{"formula": "the reaction SiClF3* → SiF3* + Cl* on Si-terminated HfSi(210) (axes b < c < a)", "xc": "rev-vdW-DF2", "remark": "not checked against measurements", "energy of reaction with all species adsorbed separately [eV]": -1.45}
{"formula": "the reaction SiCl3CH3* → SiCl2CH3* + Cl* on Si/Ti-terminated Ti5Si3(0001)", "xc": "r2SCAN+rVV10//rev-vdW-DF2", "remark": "not checked against measurements; run without spin, with rev-vdW-DF2's change with spin added; the program warned about an electronic state", "energy of reaction with all species adsorbed separately [eV]": -3.50}
{"formula": "non-crystalline GeS2", "case": "reaction S-S + H2 → S-H + H-S of one molecule with one S-S bond, site-averaged over 2 representative bonds", "xc": "rev-vdW-DF2 on r2SCAN+rVV10 geometries", "remark": "the same calculation in r2SCAN+rVV10 missed its lab check on reaction energies; a learned potential made the glass; many such bonds gave no path; at some sites it includes a lasting rearrangement of the glass", "ΔEr with respect to the isolated gas molecule and the empty glass host (exothermic if < 0) [eV]": -0.62}
{"formula": "a-SiOCN (11 at.% H, Si40O40N18C10H14 supercell)", "case": "reaction Si-N + HBr → Si-Br + H-N of one molecule with one Si-N bond, one reaction site chosen for its low-lying saddle point, scissile bond 1.69 Å, target Si with a first shell of 2 O and 2 N, leaving N with 1 H and 2 Si at 117° and 135° to the scissile bond", "xc": "PBE0-D3(BJ) on r2SCAN+rVV10 geometries", "remark": "the same calculation in r2SCAN+rVV10 missed its lab check on reaction energies; the glass is a bond-switching model; the attacked bond doesn't fully break", "ΔEr with respect to the isolated gas molecule and the empty glass host (exothermic if < 0) [eV]": -0.55}
{"formula": "non-crystalline As2Se3", "case": "reaction As-As + HF → As-F + H-As of one molecule with one As-As bond, at one typical 2.46 Å bond, attacked As bonded to 2 Se and 1 As, leaving As bonded to 2 Se and 1 As at 88° and 105° to the bond", "xc": "rev-vdW-DF2 on r2SCAN+rVV10 geometries", "remark": "the same calculation in r2SCAN+rVV10 missed its lab check on reaction energies; a learned potential made the glass", "ΔEr with respect to the isolated gas molecule and the empty glass host (exothermic if < 0) [eV]": 0.39}
{"formula": "reaction Rh(Cp)* + O* → Rh(cyclo[CCHCHCHCH])* + OH* on Rh(100)", "xc": "RPBE//rev-vdW-DF2", "remark": "this method puts whole depositions too far uphill; an adsorbate's ring lies on the surface, and has nearly left its metal", "energy of reaction with all species adsorbed separately [eV]": 0.46}
{"formula": "reaction Ni(CH2CHCH2)(Cp)* → Ni(CH2CHCH)(Cp)* + H* on Ni/Si-terminated NiSi(010) (axes b < a < c)", "xc": "optB88-vdW//rev-vdW-DF2", "remark": "this method puts whole depositions too far uphill; an adsorbate's ring lies on the surface, and has nearly left its metal", "energy of reaction with all species adsorbed separately [eV]": -0.57}
{"formula": "α-cristobalite SiO2(101) with 4.9 Q3 silanols (single Si-OH) per nm²", "case": "reaction O-AlEt2* + O3 → O-AlEt(CH2CH2-OOOH)* (oxidant's insertion; following O-H* + AlEt3 → O-AlEt2* + C2H6; the grafted Al is bonded to one O and one OH of the surface), A = 1.63 nm² per surface cell", "xc": "RPBE//r2SCAN+rVV10", "remark": "not checked against measurements", "reaction energy relative to the separated reactants [eV]": -1.48, "reaction energy at the most stable site found, from separated reactants to product [eV]": -1.57}
{"formula": "non-crystalline La2Si2O7", "case": "reaction La-O + CH3OH → La-OCH3 + H-O of one molecule with one La-O bond, site-averaged over 3 representative bonds", "xc": "rev-vdW-DF2 on r2SCAN+rVV10 geometries", "remark": "the same calculation in r2SCAN+rVV10 missed its lab check on reaction energies; a learned potential made the glass; the search is unsure in glasses with a metal", "ΔEr with respect to the isolated gas molecule and the empty glass host (exothermic if < 0) [eV]": 1.26}
{"formula": "amorphous InGaZnO4", "case": "reaction Ga-O + HCl → Ga-Cl + H-O of one molecule with one Ga-O bond, at one 1.92 Å bond picked as typical, with the attacked Ga bonded to 5 O, and the leaving O to 1 Ga, 2 Zn and 1 In at angles of 102°, 105° and 109° to the bond", "xc": "PBE0-D3(BJ) on r2SCAN+rVV10 geometries", "remark": "the same calculation in r2SCAN+rVV10 missed its lab check on reaction energies; a learned potential made the glass; other bonds change too; the search is unsure in glasses with a metal; the molecule falls apart with no barrier; the attacked bond doesn't fully break; includes a lasting rearrangement of the glass", "ΔEr with respect to the isolated gas molecule and the empty glass host (exothermic if < 0) [eV]": 1.05}
{"formula": "Zr(C2H5)Cl3* → ZrCl3* + C2H5* on D0₂₃ ZrAl3(110) (Al-terminated)", "xc": "optB88-vdW//rev-vdW-DF2", "remark": "this method puts whole depositions too far uphill", "energy of reaction with all species adsorbed separately [eV]": 0.41}
{"formula": "F/Ge(110) at a coverage of one F on every top-layer Ge atom", "case": "etch step (*Ge)GeF3 + H2O(g) → *GeH + GeF3(OH)(g) (H2O breaking the last Ge-Ge back bond; once the site has reacted with 2 F2), simulation cell of 1.36 nm²", "xc": "r2SCAN+rVV10", "remark": "not checked against measurements; may include the relief of strain in an etched pit; other bonds change too", "ΔE (separated reactants → separated products) [eV]": 0.11, "ΔE (separated reactants → adsorbed products) [eV]": -0.62, "desorption energy of the gas-phase product [eV]": 0.73}
{"formula": "Si(110) surface with all other surface sites capped by H", "case": "reaction BH3(g) → BH2* + H* (dissociative adsorption) at two top atoms that face each other across a trough (bare Si and bare Si), A = 1.25 nm² per surface cell", "xc": "ωB97M-V//r2SCAN+rVV10", "remark": "not checked against measurements", "reaction energy relative to the separated reactants [eV]": -2.33}
{"formula": "W(110) bearing 3.5 terrace Br per nm²", "case": "etch step *WBr4 + *Br → WBr5(g) (the W is an adatom, and takes Br from the terrace), surface area of 1.13 nm² per cell", "xc": "r2SCAN+rVV10", "remark": "not checked against measurements; other bonds change too; the open-shell product is less sure", "ΔE_rxn (to separated products) [eV]": 7.24, "desorption energy (E_des) of the gas-phase product [eV]": 6.45}
{"formula": "reaction Cu(hfac)2* → Cu(CF3C(O)CC(CF3)O)(hfac)* + H* on Al/Cu-terminated θ-CuAl2(101)", "case": "hfac: hexafluoroacetylacetonate", "xc": "rev-vdW-DF2", "remark": "this method puts whole depositions too far uphill; a bond is so stretched that an adsorbate may be little more than its pieces; the surface itself rearranges", "energy of reaction with all species adsorbed separately [eV]": 0.58}
{"formula": "CH3OH* → CH3* + OH* on the Mo(110) surface with 1.7 PhEt nm⁻² preadsorbed", "case": "1.75 nm² cell, PhEt: ethylbenzene", "xc": "RPBE//rev-vdW-DF2", "remark": "not checked against measurements; the search may have missed a lower arrangement of the layer", "energy of reaction with all species adsorbed separately [eV]": -1.47}
{"formula": "β-Si3N4(0001) with 6.0 NH2 and 6.0 NH per nm²", "case": "reaction N-Zr(NEtMe)3* + NH3 + NH3 → N-Zr(NH2)(NEtMe)2* + HNEtMe + NH3 (co-reactant's ligand exchange; following N-H* + Zr(NEtMe)4 → N-Zr(NEtMe)3* + HNEtMe; the grafted Zr is bonded to one NH and one NH2 of the surface), 1.50 nm² cell", "xc": "RPBE//r2SCAN+rVV10", "remark": "not checked against measurements", "ΔE_rxn (separated reactants → separated products) [eV]": -0.75, "net energy change from isolated reactants to isolated products at the most favorable site examined [eV]": -0.60, "energy of the adsorbed products relative to the separated reactants, prior to desorption [eV]": 0.52, "desorption energy of the two gas-phase products [eV]": -1.27}
{"formula": "non-crystalline LaAlO3", "case": "reaction Al-O + HF → Al-F + H-O of one molecule with one Al-O bond, single reaction site chosen for low E_product, 1.76 Å bond, first shell of attacked Al: 4 O, of leaving O: 2 Al and 1 La, θ at O = 95° and 121° relative to the bond", "xc": "rev-vdW-DF2 on r2SCAN+rVV10 geometries", "remark": "the same calculation in r2SCAN+rVV10 missed its lab check on reaction energies; a learned potential made the glass; other bonds change too; the search is unsure in glasses with a metal; the molecule falls apart with no barrier; the attacked bond doesn't fully break", "ΔEr with respect to the isolated gas molecule and the empty glass host (exothermic if < 0) [eV]": -1.78}
{"formula": "otherwise clean silicon(001)-2×1 with one antimony atom in the nearest like top site not bonded to the site", "case": "reaction Cl* + H* → HCl(g) (recombinative desorption) at neighbouring atoms of two dimers in one row (Si-Cl and Si-H), A = 2.36 nm² per surface cell", "xc": "r2SCAN+rVV10", "remark": "not checked against measurements", "reaction energy with products at infinite separation [eV]": 2.87}
{"formula": "F-covered GaN(0001) having three F atoms for each four uppermost Ga", "case": "ligand transfer F* + Hacac → acac* + HF, which hands acac to a top Ga atom (originally bonded to 3 N and 3 F), surface area of 1.40 nm² per cell", "xc": "HSE06-D3(BJ)//r2SCAN+rVV10", "remark": "not checked against measurements; other bonds change too; the polar slab has an unscreened field", "energy change from the most tightly bound state found to the separated products [eV]": 1.54}
{"formula": "splitting of chemisorbed CNH2 into adsorbed CNH and a hydrogen adatom on Al-terminated NiAl(100)", "xc": "RPBE//rev-vdW-DF2", "remark": "not checked against measurements", "energy of reaction with all species adsorbed separately [eV]": -0.88}
{"formula": "conversion of adsorbed CCHCHO and adsorbed oxygen into adsorbed CCHCO and adsorbed OH on Pt(111)", "xc": "optB88-vdW//rev-vdW-DF2", "remark": "not checked against measurements", "energy of reaction with all species adsorbed separately [eV]": -0.29}
{"formula": "HCN* dissociation to CH* and N* on the Al/Co-terminated CoAl(110) surface at a preadsorbed Al coverage of 14.3 nm⁻²", "case": "in-plane cell area 0.91 nm²", "xc": "RPBE//rev-vdW-DF2", "remark": "not checked against measurements; the surface itself rearranges", "energy of reaction with all species adsorbed separately [eV]": -1.38}
{"formula": "the reaction SiHOC(CF3)(CHC(CF3)(O))* → hfac* + SiH* on Ir(100)", "case": "hfac: hexafluoroacetylacetonate", "xc": "rev-vdW-DF2", "remark": "not checked against measurements", "energy of reaction with all species adsorbed separately [eV]": -0.68}
{"formula": "elementary step CH3CH2OH* → CH2CH2OH* + H* on Ru(0001) precovered with 1.9 cyclopentadienyl groups per nm²", "case": "in-plane cell area 1.59 nm²", "xc": "r2SCAN+rVV10//rev-vdW-DF2", "remark": "not checked against measurements", "energy of reaction with all species adsorbed separately [eV]": -0.35}
{"formula": "dissociation of adsorbed SiBr2I2 into adsorbed SiBrI2 and adsorbed Br on the Si-terminated (021) surface of ZrSi2 (c < a < b setting)", "xc": "r2SCAN+rVV10//rev-vdW-DF2", "remark": "not checked against measurements", "energy of reaction with all species adsorbed separately [eV]": -1.89}
{"formula": "BPSG dielectric containing three boron and two phosphorus atoms per 14 silicon atoms (represented by Si28B6P4O75)", "case": "reaction P-O + H2S → P-SH + H-O of one molecule with one P-O bond, for cleavage of an individual 1.58 Å P–O bond chosen for a low-lying transition state, target P bearing 4 O, departing O shared by 1 P and 1 Si, bridging angle 131°", "xc": "PBE0-D3(BJ) on r2SCAN+rVV10 geometries", "remark": "the same calculation in r2SCAN+rVV10 missed its lab check on reaction energies; the glass is a bond-switching model", "ΔEr with respect to the isolated gas molecule and the empty glass host (exothermic if < 0) [eV]": -0.05}
{"formula": "reaction N2* → 2 N* on Si-terminated NbSi2(10-12) precovered with 5.9 N per nm²", "case": "in-plane cell area 1.53 nm²", "xc": "RPBE//rev-vdW-DF2", "remark": "not checked against measurements; the surface itself rearranges; the layer rearranges into a lower form than its reference", "energy of reaction with all species adsorbed separately [eV]": -0.96}
{"formula": "reaction Ti(C6H6)* → Ti(cyclo[CCHCHCHCHCH])* + H* on Si/Ti-terminated C54-TiSi2(131) (axes a < b < c)", "xc": "RPBE//rev-vdW-DF2", "remark": "this method puts whole depositions too far uphill", "energy of reaction with all species adsorbed separately [eV]": 0.64}
{"formula": "Si(110) surface covered with adsorbed hydrogen", "case": "reaction H* + H* → H2(g) (recombinative desorption) at two top atoms that face each other across a trough (Ge-H and Ge-H), A = 1.25 nm² per surface cell", "xc": "RPBE//r2SCAN+rVV10", "remark": "not checked against measurements", "reaction energy with products at infinite separation [eV]": 1.42, "reaction energy with products still adsorbed [eV]": 1.42, "E_des of the gaseous product [eV]": -0.01}
{"formula": "non-crystalline Ta2O5", "case": "reaction Ta-O + HCl → Ta-Cl + H-O of one molecule with one Ta-O bond, single typical site: bond length 1.93 Å, Ta under attack with 5 O neighbors, departing O with 2 Ta neighbors and a bond angle of 135°", "xc": "rev-vdW-DF2 on r2SCAN+rVV10 geometries", "remark": "the same calculation in r2SCAN+rVV10 missed its lab check on reaction energies; a learned potential made the glass; other bonds change too; the search is unsure in glasses with a metal; the molecule falls apart with no barrier; the attacked bond doesn't fully break", "ΔEr with respect to the isolated gas molecule and the empty glass host (exothermic if < 0) [eV]": 1.49}
{"formula": "bare (-111) surface of monoclinic HfO2", "case": "etch step *OH + *OH → *O + H2O(g) (H2O forming from OH and a neighbouring OH; once the site has reacted with 2 HF), surface area of 1.31 nm² per cell", "xc": "ωB97M-V//r2SCAN+rVV10", "remark": "not checked against measurements; other bonds change too; the initial surface may have a lower form; the reference surface relaxed to a lower form", "ΔE_rxn (to separated products) [eV]": 3.20, "reaction energy to separated products at the most favorable site found [eV]": 1.47}